First-principles data

BaSiTeO6 (space group P-6c2, #188) by HSE06+BSE → lowest direct exciton binding energy 1.157 eV, refractive index at 589 nm including excitonic effects 1.892
Ga7P2As5 (space group R3m, #160) by PBEsol (remark: doubtful) → mean clamped-ion dielectric constant 12.85, average lattice thermal conductivity at room temperature 29.27 W m⁻¹ K⁻¹, κ_lat ⊥ c at room temperature 31.27 W m⁻¹ K⁻¹, κph ∥ c at room temperature 25.27 W m⁻¹ K⁻¹, lattice thermal conductivity (κxx + κyy + κzz)/3 at room temperature with one isotope per element 29.83 W m⁻¹ K⁻¹, long-wavelength index of refraction (isotropic average) 3.584
Al3GaSb2Bi2 (space group Fmm2) by CAM-B3LYP+SOC → lowest optical-branch frequency at the BZ center (negative for an imaginary mode) 66.04 cm^-1
MgGa5 (space group P-62m, #189) by OFR2 (remark: doubtful) → density of states N(E) averaged over approximately EF ± 0.2 eV 0.355 states/eV per atom